Simulation summary

Crystal & Space group & Method & Result \\
\hline
Mg-In-Bi compound Mg3InBi & Cmcm, No. 63 & r2SCAN+rVV10 & states at the Fermi level per eV per atom of its element (In 5s) 0.078; states at the Fermi level per eV per atom of its element (In 5p) 0.47; states at the Fermi level per eV per atom of its element (Bi 6s) 0.022; states at the Fermi level per eV per atom of its element (Bi 6p) 0.34 \\
Tl2AgMnBr6 (thallium silver manganese bromide) & C2/m, No. 12 & r2SCAN+U+rVV10 & states at the Fermi level per eV per atom of its element (Tl 6s) 0.003; states at the Fermi level per eV per atom of its element (Tl 6p) 0.003; states at the Fermi level per eV per atom of its element (Ag 4d) 0.22; states at the Fermi level per eV per atom of its element (Mn 3d) 0.16; states at the Fermi level per eV per atom of its element (Br 4p) 0.15 \\
YNi3B2 (yttrium nickel boride) & P6/mmm, No. 191 & DFT-r2SCAN & states at the Fermi level per eV per atom of its element (Y 4d) 0.49; states at the Fermi level per eV per atom of its element (Ni 3d) 0.70; states at the Fermi level per eV per atom of its element (B 2p) 0.38 \\
Ca2Ni3RhGe4 (calcium nickel rhodium germanide) & P-4m2, No. 115 & DFT-r2SCAN & states at the Fermi level per eV per atom of its element (Ca 3d) 0.31; states at the Fermi level per eV per atom of its element (Ni 3d) 0.43; states at the Fermi level per eV per atom of its element (Rh 4d) 0.50; states at the Fermi level per eV per atom of its element (Ge 4s) 0.025; states at the Fermi level per eV per atom of its element (Ge 4p) 0.35 \\
Mg2Cu6Ga5 & Pm-3 & DFT-r2SCAN & states at the Fermi level per eV per atom of its element (Cu 3d) 0.076; states at the Fermi level per eV per atom of its element (Ga 4s) 0.063; states at the Fermi level per eV per atom of its element (Ga 4p) 0.31 \\
V-Mo-Al compound V2Mo2Al & C2/m, No. 12 & DFT-r2SCAN & states at the Fermi level per eV per atom of its element (V 3d) 0.81; states at the Fermi level per eV per atom of its element (Mo 4d) 0.36; states at the Fermi level per eV per atom of its element (Al 3p) 0.19 \\
MnCo3C & Pm-3m & DFT-r2SCAN & states at the Fermi level per eV per atom of its element (Mn 3d) 0.14; states at the Fermi level per eV per atom of its element (Co 3d) 0.49; states at the Fermi level per eV per atom of its element (C 2p) 0.39 \\
Pa-Pd-Tl compound PaPd6Tl & P4/mmm, No. 123 & DFT-r2SCAN & states at the Fermi level per eV per atom of its element (Pa 6d) 0.098; states at the Fermi level per eV per atom of its element (Pa 5f) 0.32; states at the Fermi level per eV per atom of its element (Pd 4d) 0.041; states at the Fermi level per eV per atom of its element (Tl 6s) 0.024; states at the Fermi level per eV per atom of its element (Tl 6p) 0.27 \\